{"compound": "vanadium trialuminide", "space_group": "I4/mmm", "system": "complex of one V atom on an Al site and one Al vacancy, Strukturbericht D0_22", "method": "PBEsol", "remark": "the same calculation in r2SCAN missed its lab check on diffusion in compounds; uses lower magnetic states in which it wasn't relaxed", "in-plane migration energy Em (⊥ c) [eV]": 1.07, "Ea for diffusion in the a–b plane, formation energy included, stoichiometric material at 300 °C [eV]": 3.88, "activation energy for basal migration, measured from the lowest-lying metastable configuration on the path [eV]": 0.65, "activation energy for migration along [001] [eV]": 1.28, "Q∥c (formation plus migration), stoichiometric crystal at 300 °C [eV]": 4.09}
{"compound": "a-TiO2 with an OH site density of 4.1 sites/nm²", "system": "reaction O-H* + HfCl4 → O-HfCl3* + HCl at a full inhibitor layer of ethanol (bound by EtOH + OH* → C2H5O* + H2O; 4.1 per nm²), less one molecule per cell,, supercell area of 1.46 nm²", "method": "ωB97M-V//r2SCAN+rVV10", "remark": "not checked against measurements; one patch of a glass that a learned potential made", "ΔEr for non-interacting reactants going to non-interacting products [eV]": -0.72}
{"compound": "Σ41 (540)[001] symmetric tilt grain boundary in fcc Cu", "method": "LAK + Landauer transport", "remark": "the same calculation in r2SCAN missed its lab check; a lower structure may exist; may depend on the cell's size", "RA [fΩ m²]": 0.0593, "mean electron reflectance [%]": 6.48, "G/A (Landauer) [×10¹⁵ S/m²]": 1.092}
{"compound": "the gas-phase dissociative electron attachment e⁻ + InMe2(OSiMe3) → InMe(OSiMe3)⁻ + CH3", "method": "ωB97M-V//ωB97X-D3(BJ)", "remark": "not checked against measurements", "minimum energy thermochemically required for the reaction at 0 K [eV]": 0.74}
{"compound": "gaseous WPhCl5", "system": "name: pentachloro(phenyl)tungsten", "method": "ωB97M-V//ωB97X-D3(BJ)", "remark": "not checked against measurements; far from the other functionals", "vertical electron affinity EA_v [eV]": 3.97, "EA_adiab [eV]": 4.24, "vertical photodetachment energy of the anion [eV]": 4.41}
{"compound": "titanium disilicide", "space_group": "Cmcm", "system": "random distribution of Si on the Ti sublattice, Ti-site fraction 9%, overall site fraction 3.0/100", "method": "PBEsol", "remark": "many defects may have changed form on relaxing", "rms displacement u_rms of atoms from their lattice sites [Å]": 0.13, "largest principal strain against the perfect crystal at equal volume (in any cell, uncertain by up to 2 points) [%]": 0.6}
{"compound": "the reaction WOCl4* → WCl4* + O* on W(110)", "method": "r2SCAN+rVV10//rev-vdW-DF2", "remark": "this method puts whole depositions too far uphill", "reaction energy at infinite separation of the adsorbed species [eV]": -1.16}
{"compound": "SiMe3Cl adsorbed on a free monolayer of WS2", "system": "coverage 0.72 per nm², intact", "method": "r2SCAN+rVV10", "minimum non-bonding separation of adsorbate H from surface S [Å]": 2.97}
{"compound": "SiO2 on Si0.75Ge0.25(001) strained to the silicon lattice", "system": "Si dangling bond (backed by two Si and one Ge, a centre of the Pb family) near the interface, 0.9 Å into the Si0.75Ge0.25 from interface 1, total charge 0, reaction: Si• + HF → Si-F + H", "method": "HSE06", "remark": "one path at one site in one model; the released atom ends up bonded, not free; not checked against measurements", "energy change from the isolated neutral dangling bond and gaseous HF to the initial state [eV]": -0.19, "apparent reaction barrier measured from the isolated neutral dangling bond and gaseous HF [eV]": 1.30, "ΔE of reaction, isolated reactants to isolated products [eV]": 0.33}
{"compound": "reaction cyclo[CCHCHCHCHCH]* → cyclo[CCCHCHCHCH]* + H* on Si-terminated hexagonal MoSi2(10-11)", "method": "harmonic transition-state theory on rev-vdW-DF2", "remark": "this method missed its lab check on barriers", "log10 k_fwd (s⁻¹) at 200 °C": 4.3, "log10 k_fwd (s⁻¹) at 300 °C": 5.7, "log10 k_fwd (s⁻¹) at 400 °C": 6.7, "lg(k_rev/s⁻¹) at 300 °C, site-normalised, unit coverages": 1.5}
{"compound": "In-Ga-Zn oxide (amorphous, 1:3:2 metal atomic ratio)", "system": "Ga atom (bonded to 4 O at 1.81 to 1.87 Å), quenched sample no. 7, free of defects", "method": "LAK on r2SCAN geometries", "remark": "such values missed their lab check; a learned potential made the glass; the sign means little, as η is near 1", "nuclear quadrupole coupling constant C_Q of ⁷¹Ga [MHz]": -13.7}
{"compound": "zirconium carbide", "space_group": "Fm-3m", "system": "decohesion between adjacent (111) planes", "method": "r2SCAN", "remark": "this method missed its lab check; may depend on the slab's thickness; r2SCAN probably overstates the clean faces' magnetism; leaves out plastic flow and lattice trapping", "mode I Griffith fracture toughness [MPa m^0.5]": 1.56}
{"compound": "amorphous In-Zn oxide (In:Zn = 1:1)", "system": "O atom (neighbours Zn at 1.97 Å (which has 3 O), In at 2.24 Å (5 O), In at 2.28 Å (6 O), In at 2.31 Å (5 O); 2.75 Å from the defect) at an O vacancy holding one H (charge +1; as H on metal; the missing O was bonded to 2 In and 1 Zn; nearest metals Zn at 1.9 Å, In at 1.9 Å, In at 2.1 Å, Zn at 3.4 Å and Zn at 3.5 Å)", "method": "LAK on r2SCAN geometries", "remark": "such values missed their lab check; a learned potential made the glass", "¹⁷O NMR quadrupolar coupling parameter C_Q [MHz]": 4.37, "ηQ": 0.37}
{"compound": "cubic rocksalt (B1) GaN with 16.7% scandium substitution on the cation sublattice", "system": "stress-free, Ga40Sc8N48 SQS supercell, one configuration", "method": "r2SCAN+rVV10", "average Bader charge per Ga atom [e]": 1.73, "average Bader charge per Sc atom [e]": 1.93, "average Bader charge per N atom [e]": -1.76}
{"compound": "orthorhombic Hf0.5Zr0.5O2(100) on amorphous Al2O3", "system": "mean line of the regular O atoms inside the amorphous Al2O3 in a stack", "method": "HSE06 ΔSCF", "remark": "one small model of the interface; the alloy is an ordered stand-in; includes this model's interface dipole", "core-level O 1s binding energy (from the valence band maximum of orthorhombic Hf0.5Zr0.5O2, calibrated to one measured line) [eV]": 528.12}
{"compound": "4H-silicon carbide", "system": "sodium-on-silicon substitution (Na_{Si}), lattice site of multiplicity 2 and Wyckoff letter a, bonded to 4 C, bond lengths averaging 1.88 Å", "method": "DD-RSH-CAM", "nearest-neighbor Na-C distance (charge state -2) [Å]": 2.18, "Na off-site displacement, q = -2 [Å]": 0.07, "nearest-neighbor Na-C distance (charge state -3) [Å]": 2.19, "Na off-site displacement, q = -3 [Å]": 0.05}